Calculated properties

amorphous InGaZnO4 quenched at 270 K/ps, O atom (neighbours Ga at 1.85 Å (which has 4 O), Ga at 1.87 Å (4 O), In at 2.25 Å (3 O); 2.93 Å from the defect) at an O vacancy holding one H (charge 0; as H on metal; the missing O was bonded to 2 In and 1 Zn; nearest metals In at 1.8 Å, In at 2.0 Å, In at 2.6 Å, Ga at 3.2 Å and Ga at 3.3 Å); LAK on r2SCAN geometries (remark: not checked against measurements; a learned potential made the glass; this form is never the stable one in HSE06); ¹⁷O a_iso: -76.6 MHz; ¹⁷O hyperfine principal value (smallest in magnitude): -65.6 MHz; ¹⁷O HFC tensor principal value of intermediate magnitude: -65.9 MHz; largest-magnitude ¹⁷O A-tensor principal component: -98.2 MHz